Computed values

Crystal; Space group; Case; Theory; Result
MgO; Fm-3m; recoiling O atom, bonded to 6 Mg, 184-atom cell at 0 K, kicked about 3° off [100], 3° from pointing at a bonded neighbour, on a line that passes 0.1 Å from the Mg atom 2.1 Å ahead, one trajectory after a recoil of 106 eV; r²SCAN molecular dynamics; "displacement of the primary knock-on atom from its lattice site at 27.57 fs 0.80 Å; displacement of the primary knock-on atom from its lattice site at 42.14 fs 0.86 Å; displacement of the primary knock-on atom from its lattice site at 62.02 fs 0.37 Å; displacement of the primary knock-on atom from its lattice site at 93.27 fs 0.61 Å; displacement of the primary knock-on atom from its lattice site at 138.42 fs 0.15 Å; displacement of the primary knock-on atom from its lattice site at 209.94 fs 0.15 Å"
Si; Fd-3m; recoiling Si atom, single 15.7 eV recoil event, 4 Si nearest neighbours, 144-atom supercell at 0 K, initial velocity ~3° from [211] and 22° from the vector to one of those neighbours, aimed to miss the Si atom 2.2 Å ahead by 0.9 Å; r²SCAN molecular dynamics; "displacement of the primary knock-on atom from its lattice site at 3.27 fs 0.34 Å; displacement of the primary knock-on atom from its lattice site at 5.54 fs 0.56 Å; displacement of the primary knock-on atom from its lattice site at 8.03 fs 0.77 Å; displacement of the primary knock-on atom from its lattice site at 11.06 fs 0.98 Å; displacement of the primary knock-on atom from its lattice site at 16.67 fs 1.22 Å; displacement of the primary knock-on atom from its lattice site at 24.75 fs 1.47 Å"
Si3N4; -; recoiling N atom, β-Si3N4 structure, PKA off the threefold axes with 3 Si neighbors, 182-atom supercell, 0 K, recoil direction ~3° from [11-20] and 60° from the direction to a bonded neighbor, impact parameter 1.4 Å with the N atom 2.5 Å ahead, single trajectory, PKA energy 24.8 eV; r²SCAN molecular dynamics; "displacement of the primary knock-on atom from its lattice site at 2.43 fs 0.44 Å; displacement of the primary knock-on atom from its lattice site at 3.66 fs 0.65 Å; displacement of the primary knock-on atom from its lattice site at 5.58 fs 0.97 Å; displacement of the primary knock-on atom from its lattice site at 7.63 fs 1.28 Å; displacement of the primary knock-on atom from its lattice site at 11.4 fs 1.78 Å; displacement of the primary knock-on atom from its lattice site at 17.85 fs 2.49 Å"
SiGe; F-43m; recoiling Ge atom, primary knock-on atom with 4 bonds to Si, initial kinetic energy 24.8 eV, directed along [0.75 0.4 1], 54° from head-on with a bonded neighbor, aimed 1.3 Å wide of the Ge atom 3.7 Å ahead, one 144-atom simulation at 0 K; r²SCAN molecular dynamics; displacement of the primary knock-on atom from its lattice site at 668.17 fs 7.52 Å
AlN; P63mc; recoiling N atom, wurtzite structure, bonded to 4 Al, 192-atom cell at 0 K, kicked about 3° off [10-10], 59° from pointing at a bonded neighbour, on a line that passes 0.5 Å from the Al atom 3.6 Å ahead, one trajectory after a recoil of 15.7 eV; r²SCAN molecular dynamics; "displacement of the primary knock-on atom from its lattice site at 27.25 fs 2.40 Å; displacement of the primary knock-on atom from its lattice site at 39.06 fs 2.57 Å; displacement of the primary knock-on atom from its lattice site at 58.83 fs 2.49 Å; displacement of the primary knock-on atom from its lattice site at 88.91 fs 2.79 Å; displacement of the primary knock-on atom from its lattice site at 132.01 fs 3.06 Å; displacement of the primary knock-on atom from its lattice site at 196.1 fs 2.99 Å"